Q: What does a mean-field microkinetic model on rev-vdW-DF2 (worse than guessing on published processes) give for rhodium thermal ALD on the Rh(100) surface by alternating Rh(acac)(CO)2 and HCOOH pulses (doses: 10 Pa for 2 s then 100 Pa for 10 s, with 5 s purges, acac: acetylacetonate) (remark: this model missed its lab check; the model has no sink for the precursor's carbon, so any that stays limits growth; no sign that the precursor is stable; saturation is unsure, as dense layers rebuild the surface; the precursor may go on decomposing, so the real window may end far lower; the film may be impure)?
A: The top of the ALD temperature window over a 50 to 400 °C sweep is 400 °C.

Q: What does a mean-field microkinetic model on rev-vdW-DF2 (worse than guessing on published processes) give for Ir(111) surface under thermal ALD of Ir with Ir(CH2CHCH2)(CO)3, O2 and CH3OH supplied in turn (doses: 10 Pa for 2 s then 100 Pa for 10 s then 100 Pa for 10 s, with 5 s purges) (remark: this model missed its lab check; the model has no sink for the precursor's carbon, so any that stays limits growth; no sign that the precursor is stable; the precursor may go on decomposing, so the real window may end far lower; the film may be impure; by-products leave only because the model's crowding weakens their binding; near this end, growth that counts as self-limited may still rise with the dose)?
A: The top of the ALD temperature window over a 50 to 400 °C sweep is 250 °C.

Q: What does a mean-field microkinetic model on optB88-vdW//rev-vdW-DF2 (worse than guessing on published processes) give for thermal ALD of Ru on Ru(10-15) from Ru(PhEt)(chd), then O3, then H2 (doses: 10 Pa for 2 s then 100 Pa for 10 s then 100 Pa for 10 s, with 5 s purges, PhEt: ethylbenzene, chd: 1,3-cyclohexadiene) (remark: this model missed its lab check; every site acts as a step edge in the model; the precursor already loosens a ligand as it lands; the model has no sink for the precursor's carbon, so any that stays limits growth; no sign that the precursor is stable; near this end, a gap in growth may be false, as a full layer can jam in the model)?
A: The top of the ALD temperature window over a 50 to 400 °C sweep is 50 °C.

Q: What does a mean-field microkinetic model on rev-vdW-DF2 (worse than guessing on published processes) give for thermal ALD of Pt on Pt(111) from PtF6, then HCOOH (doses: 10 Pa for 2 s then 100 Pa for 10 s, with 5 s purges) (remark: this model missed its lab check; the precursor may go on decomposing, so the real window may end far lower; the film may be impure; by-products leave only because the model's crowding weakens their binding)?
A: The top of the ALD temperature window over a 50 to 400 °C sweep is 125 °C.

Task: estimate the result of a mean-field microkinetic model on rev-vdW-DF2 (worse than guessing on published processes) for Ni(111) surface under thermal ALD of Ni with Ni(CO)4, O2 and NH3 supplied in turn (doses: 10 Pa for 2 s then 100 Pa for 10 s then 100 Pa for 10 s, with 5 s purges) (remark: this model missed its lab check; may miss an oxide, with no Hubbard U; the model has no sink for the precursor's carbon, so any that stays limits growth; no sign that the precursor is stable; saturation is unsure, as dense layers rebuild the surface; rests on which adsorbates are assumed to crowd each other; the film may be impure).
Answer: top of the ALD temperature window over a 50 to 400 °C sweep 75 °C